First-principles data

Mg22SnTe24 [P1, #1] | r2SCAN+rVV10 | energy of formation -0.95 eV/atom